DFT results

| compound | space group | case | functional | remark | shortest As–In interatomic distance [Å] | spring constant for stretching between arsenic and the closest indium atom [eV/Å²] | distance from As to each of its 2nd to 4th closest In neighbours [Å] | radial force constant k<sub>r</sub> between As and each of the 2nd to 4th closest neighbouring In atoms [eV/Å²] |
|---|---|---|---|---|---|---|---|---|
| cubic InP | F-43m | As at an interstitial site, uncharged, spin magnetic moment 1 μ<sub>B</sub> | r2SCAN | its structure depends on the supercell's size | 2.61 | 6.4 | 2.64 | 5.6 |